Compound	Space group	Case	Method	Electron work function [eV]	experimental value
cubic CuIn4Pd3(211) slab	Im-3m, #229	-	DFT-r2SCAN	4.50	-
cubic Li2PdSi(110) slab	F-43m, #216	-	DFT-r2SCAN	3.82	-
α-CW(11-20) slab	-	-	DFT-r2SCAN	4.68	CW (P-6m2): work function 4.3 eV
CuNi2O4	Fd-3m	(100) surface	DFT-r2SCAN	5.35	-